Formula  Symmetry  System  Theory  Remark  Result
CF adsorbed on silicon (100)-(2×1) terminated with one Cl per dimer atom  -  coverage 0.85 per nm², intact  RPBE-D3//r2SCAN+rVV10  not checked against measurements; the gap nearly closes, so it's sensitive to the cell and method; at best metastable, as a reacted form is lower in r2SCAN+rVV10  adsorption energy (negative if bound) -0.83 eV
reaction ScCp3(g) + 5/2 [AlCl3]2(g) + 8 H2(g) → Al3Sc(s) + 2 AlCp(g) + CpH(g) + 15 HCl(g)  -  -  RPBE//rev-vdW-DF2  this method missed its lab check, putting depositions too far uphill  electronic reaction energy 18.85 eV; reaction free energy with each gas at 1 bar (200 °C) 13.89 eV; reaction free energy with each gas at 1 bar (300 °C) 12.88 eV; reaction free energy with each gas at 1 bar (400 °C) 11.89 eV
gas-phase reaction MnCp(CO)2(OH2) → MnCp(CO)2 + H2O  -  -  a collision-limit estimate on PBE0-D3(BJ)  not checked against measurements; a ground state's spin is unsure; at the collision or kT/h limit  log10 of an upper bound on the high-pressure rate constant in s⁻¹ (200 °C) 13.0; log10 of an upper bound on the high-pressure rate constant in s⁻¹ (300 °C) 13.1; log10 of an upper bound on the high-pressure rate constant in s⁻¹ (400 °C) 13.1
ZnInGaO₄  No. 160  Zn vacancy, ordered model, charge -2, no free-carrier scattering, 1e20 defects/cm³  HSE06 (partly with r2SCAN force constants) + T-matrix and Boltzmann transport  the same calculation in r2SCAN missed its lab check on dopants that give free carriers; the defect's scattering is probably a little low; the real, disordered material conducts heat much less well; a lower structure may have been missed; this charge state may not be the stable one  mean phonon-defect scattering rate (0.5 THz) 0.052 ns⁻¹; mean phonon-defect scattering rate (1 THz) 0.81 ns⁻¹; mean phonon-defect scattering rate (1.5 THz) 4.8 ns⁻¹; mean phonon-defect scattering rate (2 THz) 17 ns⁻¹; mean phonon-defect scattering rate (3 THz) 62 ns⁻¹; mean phonon-defect scattering rate (4 THz) 90 ns⁻¹
hydroxylated α-cristobalite SiO₂(101) with 4.9 single silanols per nm²  -  reaction O-Si(nPr)(OMe)2* + H2O → O-Si(OH)(OMe)2* + C3H8 (co-reactant's ligand exchange; following O-H* + Si(nPr)(OMe)3 → O-Si(nPr)(OMe)2* + MeOH; the grafted Si is bonded to one O of the surface), 1.63 nm² cell  ωB97M-V//r2SCAN+rVV10  r2SCAN+rVV10 missed its lab check on barriers; a higher saddle may lie on the way  activation barrier (from the adsorbed state) 2.48 eV; transition-state energy (relative to the separated reactants) 1.92 eV; reverse barrier (from the adsorbed products) 3.24 eV
a-InGaZnO (In:Ga:Zn = 1:4:1)  -  O atom (neighbours Ga at 1.82 Å (which has 3 O), Zn at 1.88 Å (4 O), Zn at 1.94 Å (4 O); 2.67 Å from the defect) at an O vacancy (charge +1; the missing O was bonded to 3 Ga; nearest metals Ga at 1.8 Å, Ga at 2.0 Å, Ga at 2.2 Å, Zn at 2.9 Å and Ga at 2.9 Å)  r2SCAN  not checked against measurements; a learned potential made the glass; it may ionize in a larger cell; this form is never the stable one in HSE06  isotropic ¹⁷O hyperfine coupling -59.8 MHz; principal ¹⁷O hyperfine value (smallest in size) -44.6 MHz; principal ¹⁷O hyperfine value (middle in size) -44.7 MHz; principal ¹⁷O hyperfine value (largest in size) -90.2 MHz
dissociation of adsorbed CH₂C(O)CHN(CH₂)CH₂O into adsorbed CH₂N(CH₂)CHC(CH₂)O and O on Cu(111)  -  -  harmonic transition-state theory on optB88-vdW//rev-vdW-DF2  the same calculation in rev-vdW-DF2 missed its lab check on barriers  log10 of the forward rate constant in s⁻¹ (200 °C) 6.4; log10 of the forward rate constant in s⁻¹ (300 °C) 7.5; log10 of the forward rate constant in s⁻¹ (400 °C) 8.3; log10 of the backward rate constant in s⁻¹ (300 °C, per site at unit coverages) 11.6
fluorine-terminated rutile SnO₂(110) at 9.3 F nm⁻²  -  reaction Sn* + 4 F* + SiCl4(g) → Sn vacancy + SnF3Cl(g) + SiFCl3(g) at a top Sn atom (originally bonded to 5 O and 1 F), 1.29 nm² cell  rev-vdW-DF2//r2SCAN+rVV10  r2SCAN+rVV10 missed its lab check on which materials etch; sensitive to the slab's thickness  overall reaction energy per atom removed 3.80 eV
clean TiN(100) surface  -  MoOF4 adsorbed, 1.16 nm² cell  r2SCAN+rVV10  -  shortest distance from the molecule's O to the surface's Ti 1.79 Å; shortest distance from the molecule's F to the surface's Ti 1.99 Å; shortest distance from the molecule's Mo to the surface's N 2.11 Å; elongation of the molecule's most stretched Mo-O bond on adsorption 18 %; net Bader charge of the adsorbed molecule -1.66 e
amorphous In-Ga-Zn oxide (In:Ga:Zn = 3:1:2)  -  O atom (neighbours Zn at 1.89 Å (which has 4 O), In at 2.05 Å (4 O), In at 2.08 Å (5 O); 3.48 Å from the defect) at interstitial H (charge -1; as H on metal; nearest metals Zn at 1.7 Å, In at 2.0 Å, Ga at 2.9 Å, Zn at 2.9 Å and Zn at 3.2 Å)  r2SCAN  not checked against measurements; a learned potential made the glass; usually not the lowest form at this charge; without the cell's charged background, about 0.2 eV higher per unit of positive charge; with the core hole its sign may differ  initial-state O 1s binding-energy shift (relative to its element's mean in the defect-free film) -0.11 eV; initial-state O 1s binding-energy shift (relative to the same atom without the defect) 0.32 eV
In3AlAs4  P-43m  Ta on In's site, an ordered alloy  DD-RSH-CAM  -  highest stable charge 2 e; lowest stable charge 0.00 e
gaseous (bis(trimethylsilyl)amido)diethylindium (InEt2(hmds))  -  C atom (bonded to 3 H and Si; C-Si 1.89 Å; one of 2 alike), isolated molecule  r2SCAN ΔSCF on r2SCAN+rVV10 geometries  its lab check passed, but lacked some of these elements  core-level C 1s binding energy (from the vacuum level, calibrated to one measured line) 289.64 eV; core-level C 1s binding-energy shift (relative to C bonded to 4 H in gaseous CH4) -1.20 eV; initial-state part of the C 1s shift (relative to C bonded to 4 H in gaseous CH4) -0.03 eV; final-state (screening) part of the C 1s shift (relative to C bonded to 4 H in gaseous CH4) -1.17 eV
NiAl  Pm-3m  under a constant hydrostatic pressure of 4 GPa, in tension along [100], other stresses relaxed, stress and strain counted from the hydrostatic state  r2SCAN  past the first instability in r2SCAN  distance between the Ni-Ni neighbours that the load stretches most (at 40% tensile strain) 3.976 Å; distance between the Ni-Ni neighbours that the load stretches most (at 42.5% tensile strain) 4.047 Å; distance between the Ni-Ni neighbours that the load stretches most (at 45% tensile strain) 4.118 Å; distance between the Ni-Ni neighbours that the load stretches most (at 47.5% tensile strain) 4.189 Å; distance between the Ni-Ni neighbours that the load stretches most (at 50% tensile strain) 4.260 Å; distance between the Ni-Ni neighbours that the load stretches most (at 52.5% tensile strain) 4.331 Å
CH₂N(ads) on IrAl(110) with Al/Ir termination  -  -  optB88-vdW//rev-vdW-DF2  the same calculation in rev-vdW-DF2 missed its lab check  formation energy (against CH4(g), NH3(g) and H2(g)) 1.03 eV
oxygen vacancy (V_O) close to the interface between amorphous HfO₂ and amorphous SiO₂  -  2.0 Å into the amorphous HfO2 from interface 1, total charge +1, reaction: H in the O vacancy → the vacancy + H on a nearby anion  r2SCAN + harmonic transition-state theory  one path at one site in one model; only H's modes are counted; no tunnelling; not checked against measurements  kinetic isotope effect on the forward rate, hydrogen over deuterium (at 125 °C) 1.8; kinetic isotope effect on the forward rate, hydrogen over deuterium (at 400 °C) 1.6
C40 VSi2  P6222  r2SCAN structure  PBEsol  -  ballistic conductance per area (across the (0001) plane) 0.438 ×10¹⁵ S/m²; ballistic conductance per area (across the (10-10) plane) 0.425 ×10¹⁵ S/m²; ballistic conductance per area (across the (11-20) plane) 0.431 ×10¹⁵ S/m²; ballistic conductance per area (across the (10-11) plane) 0.461 ×10¹⁵ S/m²
gaseous Ir(OAc)  -  name: (acetato)iridium  ωB97M-V//ωB97X-D3(BJ)  the singlet is spin-contaminated, so the true gap may differ much; a ground state's spin is unsure  electronic energy of the singlet relative to the triplet 0.08 eV
amorphous In-Ga oxide (In:Ga = 2:1)  -  In atom (bonded to 5 O and 1 H; to 6 O without the defect; 2.17 Å from the defect) at an O vacancy holding two H (charge 0; as two H on metals; the missing O was bonded to 3 In and 1 Ga; nearest metals Ga at 1.9 Å, In at 2.2 Å, In at 2.3 Å, In at 2.5 Å and In at 3.4 Å)  r2SCAN  such values missed their lab check, which had only other elements; a learned potential made the glass  quadrupole coupling C_Q of ¹¹⁵In -222 MHz; field-gradient asymmetry η 0.30
the Σ51 (117)[1-10] symmetric tilt grain boundary in fcc Rh  -  -  PBEsol  not checked against measurements  work of separation 4.28 J/m²
hcp Ru(0001) / D022 Al3Nb(112) junction  -  listed from the bottom up, matched at 13:3 surface cells, strained by up to 2%, each crystal's close-packed rows turned from the last one's by 21°  PBEsol  the same calculation in r2SCAN missed its lab check; an idealized interface  work of adhesion (between the lower Ru and the upper Al3Nb) 4.26 J/m²
CH₃O adsorbed on the (110) facet of tetragonal-phase MoSi₂ terminated by molybdenum and silicon  -  -  RPBE//rev-vdW-DF2  the same calculation in rev-vdW-DF2 missed its lab check  formation energy (against CH4(g), H2O(g) and H2(g)) 0.85 eV
amorphous GaZnO_x (Ga/Zn = 2/1)  -  O atom (neighbours Ga at 1.86 Å (which has 3 O), Ga at 1.87 Å (4 O), Ga at 2.06 Å (5 O); 2.69 Å from the defect) at an O vacancy holding one H (charge 0; as H on metal; the missing O was bonded to 2 Ga and 1 Zn; nearest metals Ga at 1.6 Å, Ga at 1.8 Å, Zn at 2.1 Å, Ga at 3.2 Å and Ga at 3.3 Å)  LAK on r2SCAN geometries  a learned potential made the glass; this form is never the stable one in HSE06  net s spin on the atom (in its PAW sphere) 0.006 electrons; net p spin on the atom (in its PAW sphere) 0.071 electrons
NiSi2  Fm-3m  interstitial F  RPBE + defect scattering theory  not checked against measurements; the real crystal may never be dilute in its defects; may not be converged with the cell's size  residual resistivity in the dilute limit 1.03 μΩ cm per at.%
HCl-adsorbed GaN(101̄0) (surface density 3.0 HCl nm⁻², no preadsorbed species)  -  reaction HCl(g) → HCl(surface, split or whole), 0.99 nm² cell  (RPA+rSE)@PBEsol//r2SCAN+rVV10  not checked against measurements  mean reaction energy (from zero up to this coverage) -3.02 eV